Calculated properties

Calculations on a substitutional N impurity at the O site (14-fold site) in Ba3GaO5 in I4/mcm (1 in 20) with HSEsol yield a density of states within about 0.4 eV of the Fermi energy of 0.678 states/eV per atom. With DFT-r2SCAN, we obtain for a substitutional Ga impurity at the Pt site (next to 8 Cu and 4 Mo) in Cu3Mo3Pt2 in P-4m2 (1 in 8) a density of states within about 0.4 eV of the Fermi energy of 0.574 states/eV per atom. With DFT-r2SCAN, we obtain for a neutral vacant In site in AgInNi4 in F-43m (24-atom cell) (remark: not the ground state; doubtful) a density of states within about 0.4 eV of the Fermi energy of 1.036 states/eV per atom. Calculations on dititanium carbide in I4_1/amd with DFT (LDA) yield a density of states within about 0.4 eV of the Fermi energy of 0.556 states/eV per atom. With DFT-PBEsol, we obtain for a substitutional Pt impurity at the Rh site (site 2 of 2) in Co7Rh2Ru3 in P3m1 (12.5% Pt) a density of states within about 0.4 eV of the Fermi energy of 1.159 states/eV per atom, an electron spin polarization in an energy window around EF of -11.15 %, a total spin magnetic moment of the cell of 42.35 μB and a maximum local spin moment of 1.760 μB. With DFT-HSE06, we obtain for BaPt2Zn2 in I4/mmm a density of states within about 0.4 eV of the Fermi energy of 0.281 states/eV per atom. With r²SCAN+SOC, we obtain for ZrCuSn in P31m a density of states within about 0.4 eV of the Fermi energy of 0.428 states/eV per atom. Calculations on neutral B at an interstitial site in GaN2Ti3 in P6_3/mmc (48-atom cell) with DFT-HSE06 yield a density of states within about 0.4 eV of the Fermi energy of 0.332 states/eV per atom.